According to DFT (r2SCAN), the (001) facet of SrSiO₃ (No. 19) (outermost layer O, subsurface Sr, from the bulk band edges) has an ionization energy of 6.0 eV.
At the PBE0 level, the (Ti_Hf + Fᵢ) complex in monoclinic HfO₂ (No. 14) (remark: the host may rearrange around Ti_Hf–F_i(0); Ti_Hf–F_i can rearrange into a lower defect; the host may rearrange around F_i(0); F_i can rearrange into a lower defect) shows a binding energy Eb (energy released on pairing) for (Ti_Hf–Fᵢ)× from Ti_Hf× + Fᵢ× of 0.23 eV.
At the r2SCAN+rVV10 level, Ce2SiI2 (P-3m1) shows a total magnetic moment per atom of 0.0 μB per atom.
According to DFT (r2SCAN), CoYbC₂ (No. 38) has a formation energy per atom of -0.3 eV/atom.
According to hybrid DFT (HSE06), the (100) facet of half-Heusler SnPdHf (outermost layer a half layer of Pd, subsurface HfSn, from the bulk band edges) has an ionization energy of 4.3 eV.
At the r2SCAN+rVV10 level, the (10-10) surface of Sr2CaBi2 (P-3m1) (ending in half a plane of Ca over SrBi, from the bulk band edges) shows an EA of 2.2 eV.
At the hybrid DFT (HSE06) level, Mg_Li in WLi₄O₅ (No. 2) (Wyckoff site 1a, x = 0, y = 0, z = 0) (remark: further charges may be stable) shows a (0/+) thermodynamic transition level above the valence band edge of 4.38 eV and a (0/+) thermodynamic transition level below the conduction band edge of 0.68 eV.
According to hybrid DFT (HSE06), the (110) facet of MgB₇ (No. 74) (outermost layer a half layer of B, subsurface Mg, from the bulk band edges) has an EA of 2.6 eV.